Simulation summary

| crystal | space group | system | theory | remark | result |
|---|---|---|---|---|---|
| GaAlO3 | P-1 | Pb substituting for Al, 1 in 6 | GGA-PBE | - | total spin magnetic moment of the cell 0.926 Bohr magnetons; maximum local spin moment 0.236 Bohr magnetons |
| orthorhombic ordered Hf0.25Zr0.75O2 | Pmm2 | Cu(i)[0], 24-atom cell, μi = μi(pure element) | GGA-PBE | - | E_f 5.29 eV |
| NaMnSb | P4/nmm | Cr substituting for Mn, 1 in 8 | vdW-DF2 | doubtful: the moment doesn't fit the electron count, so bands are partly filled on this k-mesh | total spin magnetic moment of the cell 0.746 Bohr magnetons; maximum local spin moment 3.822 Bohr magnetons |
| trigonal ZnSiN2 | P3m1 | Ag(Zn), 11.1% Ag-doped | GGA-PBEsol | doubtful: the moment doesn't fit the electron count, so bands are partly filled on this k-mesh | total spin magnetic moment of the cell 0.778 Bohr magnetons; maximum local spin moment 0.087 Bohr magnetons |